Simulation summary

| Compound | Case | Functional | Remark | Binding energy of occupied level 25, counted from the highest, with levels of like energy grouped [eV] | Binding energy of occupied level 26, counted from the highest, with levels of like energy grouped [eV] | Binding energy of occupied level 27, counted from the highest, with levels of like energy grouped [eV] |
|---|---|---|---|---|---|---|
| gaseous MnCp(CO)(PH3) | name: carbonyl(cyclopentadienyl)(phosphine)manganese | G0W0@ωB97X-D3(BJ)//ωB97X-D3(BJ) | not checked against measurements; a ground state's spin is unsure | 22.4 | 26.8 | 33.0 |